Q: What does LDA on r²SCAN+rVV10 geometries give for a shorted capacitor of polar (Pca21) Hf0.5Zr0.5O2 (001) between Mo(110) electrodes (8 cation planes thick, ordered alloy, bcc Mo strained to fit the film, abrupt single-domain model, polarization counted from cubic fluorite, with 1/2 O removed for each outermost cation at its top interface, at the top electrode) (remark: the same calculation in r2SCAN+rVV10 missed its lab check; includes any change in the interface's bonding)?
A: The change in electron Schottky barrier height on polarization reversal (P away from minus toward the electrode) is 0.33 eV.